First-principles data

| formula | symmetry | theory | result |
|---|---|---|---|
| CaIr3Sn2 | P6/mmm, hexagonal | DFT-r2SCAN | width of hyperbolic range 0.00 eV; mean interband ε2 from 800 to 2500 nm 28 |
| Sr2Pd3AlSi4 | P-4m2 | DFT-r2SCAN | elastic constant (C11) 166 GPa; elastic constant (C12) 49.8 GPa; elastic constant (C13) 77.5 GPa; elastic constant (C33) 150 GPa; elastic constant (C44) 56.0 GPa; elastic constant (C66) 31.8 GPa |
| Li2PuF6 | P-31m, trigonal | DFT-r2SCAN | sizes of spin moments (with spin-orbit coupling, Pu) 3.36 μB; net spin moment (with spin-orbit coupling) 3.84 μB per formula unit |
| VMnGa5 | Cmmm, orthorhombic | DFT-r2SCAN | field gradient Vzz (V) -4.33 ×10²¹ V/m²; field gradient's asymmetry (V) 0.35; quadrupole coupling size (V) 5.44 MHz; highest NQR line (V) 1.15 MHz; field gradient Vzz (Mn) -5.48 ×10²¹ V/m²; field gradient's asymmetry (Mn) 0.55 |